Calculated properties

With RPBE on r2SCAN+rVV10 geometries, we obtain for single Cs atom on freestanding monolayer 1H-WSe<sub>2</sub> with one W and its six coordinating Se atoms removed (remark: the same calculation in r2SCAN+rVV10 missed its lab check; the empty opening is metastable) an E<sub>sheet</sub> + E<sub>free</sub> atom − E<sub>sheet</sub>+atom at the most stable site of 2.89 eV, an energy of the transition state for crossing the sheet, with the free atom as zero of -1.42 eV, a ΔE at the most stable site, relative to an adatom on the defect-free sheet of -2.27 eV and an energy of the penetration transition state referenced to the adatom on the pristine sheet of -0.79 eV.